DFT results

crystal; system; theory; remark; result
amorphous oxide of Ga and Zn in the atomic ratio 1:5; "O atom (bonded to 4 Zn; 3.38 Å from the defect) at an O vacancy (charge 0; the missing O was bonded to 1 Ga and 3 Zn; nearest metals Zn at 1.4 Å, Zn at 1.8 Å, Zn at 1.9 Å, Ga at 3.0 Å and Zn at 3.4 Å)"; HSE06 on r2SCAN geometries; "such values missed their lab check; a learned potential made the glass; includes a lasting rearrangement of the glass"; quadrupole coupling C_Q of ¹⁷O -1.79 MHz
amorphous multicomponent oxide with In, Ga and Zn cations in a mole ratio of 5:1:3; "O atom (bonded to 2 In and 2 Zn; 2.79 Å from the defect) at an O vacancy holding one H (charge +1; as H on metal; the missing O was bonded to 2 In and 2 Zn; nearest metals Zn at 1.8 Å, In at 2.2 Å, In at 2.2 Å, Zn at 2.9 Å and Zn at 3.5 Å)"; HSE06 on r2SCAN geometries; "such values missed their lab check; a learned potential made the glass"; quadrupole coupling C_Q of ¹⁷O 4.25 MHz
amorphous oxide of In and Ga in the atomic ratio 3:1; "O atom (neighbours In at 2.06 Å (which has 6 O), In at 2.11 Å (6 O), In at 2.13 Å (6 O); 3.42 Å from the defect) at an O vacancy with one H 2.3 Å away (charge -1; as H on metal; the missing O was bonded to 3 In; the metals nearest to the vacant site are In at 1.3 Å, In at 2.0 Å, In at 2.5 Å, In at 3.7 Å and In at 3.8 Å)"; DFT (r2SCAN); "such values missed their lab check; a learned potential made the glass; the structure isn't a minimum in HSE06; it may ionize in a larger cell; metals trap two of the electrons, and in HSE06 such forms are almost never as stable as charge +1"; "quadrupole coupling C_Q of ¹⁷O -3.32 MHz; field-gradient asymmetry η 0.44"
amorphous oxide of Ga and Zn in the atomic ratio 1:1; "O atom (bonded to 2 Ga and 1 Zn; 3.16 Å from the defect) at interstitial H (charge +1; as a hydroxyl; nearest metals Ga at 2.4 Å, Zn at 2.4 Å, Ga at 2.7 Å, Ga at 2.7 Å and Zn at 2.9 Å)"; LAK on r2SCAN geometries; "such values missed their lab check; a learned potential made the glass; includes a lasting rearrangement of the glass"; quadrupole coupling C_Q of ¹⁷O 3.79 MHz